First-principles data

Ge-doped polar orthorhombic Hf0.5Zr0.5O2 (Pca2₁) with Ge on 9.38% of cation sites, stress-free, one quasi-random Zr15Hf14Ge3O64 cell, single domain, axis 1 the long one and 3 along the polarization as counted from fluorite / r2SCAN meta-GGA (remark: not checked against measurements; uncertain, as one strain is very soft) / piezoelectric charge coefficient (d33) -4.0 pm/V / piezoelectric charge coefficient (d31) -12.8 pm/V / piezoelectric charge coefficient (d32) -0.2 pm/V / piezoelectric charge coefficient (d15) -20.4 pm/V / piezoelectric charge coefficient (d24) 14.5 pm/V
the reaction CH3N* → CH2N* + H* on Ni-terminated δ-Ni2Si(100) (axes b < a < c) / harmonic transition-state theory on r2SCAN+rVV10//rev-vdW-DF2 (remark: the same calculation in rev-vdW-DF2 missed its lab check on barriers) / log10 of the forward rate coefficient in s⁻¹ at 200 °C 6.8 / log10 of the forward rate coefficient in s⁻¹ at 300 °C 7.8 / log10 of the forward rate coefficient in s⁻¹ at 400 °C 8.5 / base-10 logarithm of the per-site reverse rate constant in s⁻¹ at 300 °C and unit coverages 8.8
OH-terminated m-ZrO2(-111) (4.5 bridging OH nm⁻²), O atom (in ClMoO2; bonded to Mo, and to Zr of the surface; one of 2 alike) of the adsorbed product of the step O-H* + MoO2Cl2 → O-MoO2Cl* + HCl, coverage 0.75 per nm² / r2SCAN+rVV10 (remark: the product may have lower forms) / O-Mo bond distance 1.75 Å / r(O_ads–Zr_surf) 2.33 Å / vertical distance above the highest heavy atom of the adsorbate-free surface 0.7 Å
rutile TiO2 with 1 Mg for Ti and 1 O vacancy in 8 formula units, lowest arrangement found, (110) film at +2% biaxial strain, space group P1, the ideal rutile cell's axes a ≤ b / DFT-LDA (remark: not checked against measurements; for one orientation of the dopants; the cell is polar, so this may be a frozen ferroelectric's response; undoped rutile TiO2 comes out much too soft; includes local shifts around the defects) / ionic polarization P_ion (nominal charges) 16.8 μC/cm²
amorphous SiO2 network, one HCl molecule, at one cell's bottleneck, in a ring of 7 Si and 7 O atoms, centred 2.22 Å from the nearest atom of the undisturbed glass, closest contact H to O 2.04 Å, at the transition state / r2SCAN+rVV10 (remark: a learned potential made the glass) / net Bader charge on the molecule -0.01 e / intramolecular bond length 1.271 Å / greatest distance moved by any atom of the glass 0.40 Å / deformation energy of the glass 0.61 eV
single Na atom on unsupported graphene with a 5-7-7-5 Stone-Wales defect, at the transition state for passing through / r2SCAN+rVV10 / atom–sheet distance, measured from the sheet's mid-plane 0.18 Å / Bader charge on the Na atom 0.82 e / Hirshfeld-partitioned spin magnetization on Na 0.01 μ_B / total magnetic moment 1 μ_B / minimum Na–C separation 2.10 Å / sheet deformation energy 8.24 eV
HfO2 (polar orthorhombic, No. 29) doped with Ta on 12.5% of cation sites and N on 6.25% of anion sites, stress-free, one quasi-random Hf28Ta4O60N4 cell, uniform polarization reversal through the tetragonal structure / r2SCAN+rVV10 (remark: the tetragonal structure is distorted) / average volume per cation in the transition-state structure 33.34 Å³ / theoretical E_gap (at the transition state) 3.56 eV
interstitial N2 molecule in 4:1:1 amorphous In-Ga-Zn oxide (ratio In:Ga:Zn), at a site beside a void where it rests at charge 0 as an N2 molecule, with N bonded to Zn at 2.42 Å, and N bonded to no metal, Fermi level at the conduction band minimum, against N2 gas / HSE06 (relaxed in HSE06) (remark: a learned potential made the glass; not checked against measurements; without dispersion; one site in one model) / energy of formation for charge state 0 1.27 eV
ferroelectric LiNbO3 (space group R3c), Si_{i}, in the growth that favours it most, with chemical potentials relative to the elements of -1.95 eV for Si / r2SCAN with HSE06 band edges (remark: a lower state may be missing; not checked against measurements) / E_form at the VBM (q = +2) -4.81 eV
AlMe3 adsorbed on Ge(111), with one Cl on each top Ge atom, coverage 0.80 per nm², intact / RPBE-D3//r2SCAN+rVV10 (remark: not checked against measurements) / Ead with ½ E(Al2Me6) as the gas-phase reference 0.07 eV
O vacancy in amorphous In–Ga–Zn–O with a cation ratio In:Ga:Zn of 1:3:2, mean over samples / DD-PBE0 (remark: a learned potential made the glass; not checked against measurements) / defect level +2/0 below EC (positive = below the CBM), with each charge state at its minimum-energy site 0.56 eV
monoclinic Ga1 In1 O4 Zn1 (space group P2/m), (W_{In}–V_{In}) defect complex, Ga and Zn ordered in rows, charge +2, spin 1, on the In site with 6 O at a mean 2.19 Å and the In site with 6 O at a mean 2.19 Å, about C2 symmetry, nucleus: Ga with 5 O at 1.87 to 2.21 Å, 3.83 Å from the atom with the most spin, mean of 2 alike / r2SCAN on HSE06 geometries / ⁶⁹Ga nuclear quadrupole coupling eQV_zz/h 10.3 MHz / net spin within the atom's Voronoi cell -0.001 electrons